{"compound": "SrPd₄Si", "space_group": "Pmma, no. 51", "method": "HSE06", "density of states N(E) averaged over approximately EF ± 0.4 eV [states/eV per atom]": 0.251}
{"compound": "Ti₂GaC MAX phase", "system": "Sc on the Ti site, site fraction 1/16", "method": "r²SCAN+SOC", "density of states N(E) averaged over approximately EF ± 0.4 eV [states/eV per atom]": 0.371}
{"compound": "Ni3Si", "space_group": "Pm-3m", "system": "Na substituting for Si, 1 in 8", "method": "r²SCAN-L", "remark": "doubtful: the cells may be in different spin or electronic states, so their differences needn't come from the stated change", "density of states N(E) averaged over approximately EF ± 0.4 eV [states/eV per atom]": 0.727}
{"compound": "IrSn", "space_group": "P-3m1", "system": "Cd substituting for Ir, 1 in 18", "method": "PBEsol", "density of states N(E) averaged over approximately EF ± 0.4 eV [states/eV per atom]": 0.408}